Simulation summary

| crystal | symmetry | system | method | V/N [Å³/atom] |
|---|---|---|---|---|
| Mn2Ag5Ga | No. 10 | - | HSE06 | 17.4 |
| Ti3TaC2N2 | R-3m | +0.75% biaxial strain in the (10-10) plane | PBEsol | 10.0 |
| Mg4MnCd3S4Te4 | No. 8 | +4.5% uniaxial strain along [010] | PBEsol | 28.0 |
| ZnGa2Se4 | No. 227 | -1.5% uniaxial strain along [110] | PBEsol | 21.5 |